{"compound": "KNaSe₆At₂", "space_group": "R3, #146", "method": "r²SCAN", "remark": "without LO-TO splitting", "highest Γ-point phonon frequency [1/cm]": 264}